Calculations on Rh on Mo's site in 2H-MoTe2 (space group P63/mmc) with r2SCAN+rVV10 yield a Q_Bader(Rh), q = +1 of -0.26 e, a Q_Bader(Rh), q = 0 of -0.26 e and a Q_Bader(Rh), q = -1 of -0.25 e. With r2SCAN+rVV10, we obtain for Sb-site Rh in rhombohedral diantimony tritelluride a Q_Bader(Rh), q = 0 of -0.03 e. Calculations on Hf-site Rh in hafnium(IV) oxide (space group P42/nmc) with DFT (r2SCAN) yield a Q_Bader(Rh), q = +4 of 2.06 e, a Q_Bader(Rh), q = +3 of 1.92 e, a Q_Bader(Rh), q = +1 of 1.88 e, a Q_Bader(Rh), q = 0 of 1.68 e, a Q_Bader(Rh), q = -1 of 1.40 e and a Q_Bader(Rh), q = -2 of 1.18 e. With DFT (r2SCAN), we obtain for Mg-site Rh in sellaite (magnesium difluoride) a Q_Bader(Rh), q = +2 of 2.05 e, a Q_Bader(Rh), q = +1 of 1.71 e, a Q_Bader(Rh), q = 0 of 1.30 e and a Q_Bader(Rh), q = -1 of 0.77 e.